Calculated properties

According to transition-state theory on HSE06-D3(BJ)//r²SCAN+rVV10 with a CCSD(T) cluster correction, the etch step (*Si)SiH2(OH) + HCl(g) → *SiH + SiH2Cl(OH)(g) (HCl breaking the last Si-Si back bond) on Si(111), with one H on each top Si atom (1.15 nm² cell) (remark: r2SCAN+rVV10 missed its lab check on barriers) has a log10 of the reaction rate per free site in s⁻¹ from the gas phase at 1 Torr and 25 °C of -21.4, a log10 of the reaction rate per free site in s⁻¹ from the gas phase at 1 Torr and 250 °C of -11.3, a log10 of the reaction rate per free site in s⁻¹ from the gas phase at 1 Torr and 600 °C of -5.8, a common logarithm of the rate coefficient in s⁻¹ for crossing the barrier from the adsorbed state at 25 °C of -16.1, a common logarithm of the rate coefficient in s⁻¹ for crossing the barrier from the adsorbed state at 250 °C of -4.2 and a common logarithm of the rate coefficient in s⁻¹ for crossing the barrier from the adsorbed state at 600 °C of 2.1.
According to transition-state theory on ωB97M-V//r²SCAN+rVV10, the etch step (*O)3Si(OH) + SF4(g) → (*O)3SiF + SF3(OH)(g) (SF4 replacing OH) on OH-covered amorphous SiO$_{2}$ (4.1 nm⁻²) (Si site, starting Si-O bonds (Å): 1.59, 1.61, 1.64, 1.65, cell 1.45 nm²) (remark: r2SCAN+rVV10 missed its lab check on barriers; one patch of a glass that a learned potential made; one site of one small amorphous model; the surface is metastable, as it has a lower form) has a log10 of the reaction rate per free site (s⁻¹) from the gas at 1 Torr and 25 °C of -12.2, a log10 of the reaction rate per free site (s⁻¹) from the gas at 1 Torr and 250 °C of -6.6, a log10 of the reaction rate per free site (s⁻¹) from the gas at 1 Torr and 600 °C of -3.5, a log10 of the unimolecular rate constant in s⁻¹ at 25 °C, adsorbed state to transition state of -7.9, a log10 of the unimolecular rate constant in s⁻¹ at 250 °C, adsorbed state to transition state of 0.6 and a log10 of the unimolecular rate constant in s⁻¹ at 600 °C, adsorbed state to transition state of 5.2.